Computed values

a-Si3N4 with 4.3 NH2/nm² and 4.3 NH/nm², reaction OctPO3H2 → C8H18O3P* + H* (by O-H scission, opening one of the surface's Si-N bonds; OctPO3H2 = octylphosphonic acid), 2.33 nm² periodic slab model | ωB97M-V//r2SCAN+rVV10 (remark: r2SCAN+rVV10 missed its lab check on barriers; a higher saddle may lie on the way; its edge-sharing tetrahedra may be unusually reactive; one patch of a glass that a learned potential made; the slab has a lower form) | activation barrier (from the adsorbed state) 0.05 eV | transition-state energy (relative to the separated reactants) -1.76 eV | largest barrier from a minimum on the path itself 0.22 eV
hafnium on the gallium site with added hydrogen near the interface of a-Al2O3 on a-InGaZnO4, a-InGaZnO4 side of interface 1, d = 3.8 Å | r2SCAN (remark: one site in one model; includes a wider rearrangement of the stack; not checked against measurements) | binding energy (positive if bound) relative to a free H atom (Fermi level at the VBM of amorphous InGaZnO4) 4.75 eV | binding energy (positive if bound) relative to a free H atom (Fermi level at mid-gap of amorphous InGaZnO4) 3.99 eV | binding energy (positive if bound) relative to a free H atom (Fermi level at the CBM of amorphous InGaZnO4) 3.24 eV